First-principles data

- ordered GaTe₀.₇₅Se₀.₂₅ (space group P3m1), at 4.5 GPa: rVV10 volume 26.9 Å³ per atom
- Ti₂InN (space group R3m): OFR2 N(E) within ~0.2 eV of EF 0.560 states/eV per atom, average electron speed at the Fermi level 2.766 10⁵ m/s, energy difference ΔE with respect to the P63/mmc phase 24.59 meV per atom
- Rb₂ZnSiTe₄ (space group I4̄2m): DFT-PBEsol hole effective mass (harmonic mean over directions) 0.665 m_e, Voigt–Reuss–Hill shear modulus 10.65 GPa, aggregate Young's modulus Y (VRH) 27.05 GPa, elastic constant C11 32.44 GPa, elastic constant C12 12.88 GPa
- Ga₂S₂Te (space group I4₁md): r2SCAN+D4 volume 25.4 Å³ per atom
- Mg4IrPtSi2 (space group P-6m2): SCAN+rVV10 N(E) within ~0.2 eV of EF 0.151 states/eV per atom
- NaZr₂PTe₂ (space group R3̄m): BLYP (remark: doubtful: it includes the strain energy of another functional's geometry) formation energy from the elements -1.13 eV atom⁻¹
- ordered Ga₀.₂Al₀.₈Sb (space group I4̄m2): HLE16 (remark: doubtful) relative permittivity εr (electronic contribution, averaged over directions) 11.03, n_avg (long-wavelength limit, mean over directions) 3.321
- ordered Sn₀.₅Si₀.₅S₂ (space group I4̄): DFT-PBEsol theoretical Eg (direct) 2.218 eV
- YNi4Sn (space group Cmmm): PET-OMat-S (machine-learned potential) Voigt–Reuss–Hill shear modulus 61.46 GPa, aggregate Young's modulus Y (VRH) 159.6 GPa, Poisson's ratio (Hill) 0.299, longitudinal sound velocity vl (polycrystalline) 5.162 km s⁻¹, aggregate shear-wave velocity VS 2.765 km s⁻¹, ΘD (elastic) 370.9 K
- Na4Ag2Br5Cl (space group Cmmm): DFT-PBEsol effective mass of electrons 0.30 m_e
- Rb₄BeP₂ (space group R3̄m): DFT (r2SCAN) lattice parameter along the a axis 5.824 angstrom, lattice parameter c 25.91 angstrom, mass density 2.703 g cm⁻³, average nearest-neighbor distance 2.827 angstrom, average distance between Rb and its 4 nearest neighbours 3.522 angstrom
- Hf₃S₅Se (space group Cm): PET-MAD-S 1.6+D3(BJ) (machine-learned potential) incompressibility 34 GPa
- Ta₂NbVS₈ (space group Pmm2): TM magnetic moment 0.15 μB per atom
- CaAgCuSi₂ (space group I4̄m2), at 6 GPa: DFT-PBEsol (remark: without LO-TO splitting) highest-frequency Γ mode without LO–TO splitting 483 cm^-1
- CuAgMnSiTe4 (space group I-4), on the lattice of CuAgHgSiTe4: hybrid DFT (HSE06) theoretical electronic band gap 1.29 eV
- BaCdAu₂Ga (space group I4̄m2): PET-OMat-S (machine-learned potential) Voigt–Reuss–Hill shear modulus 11.74 GPa, aggregate Young's modulus Y (VRH) 32.73 GPa, elastic constant C11 64.06 GPa, elastic constant C12 46.55 GPa, elastic constant C13 43.66 GPa, elastic constant C33 67.34 GPa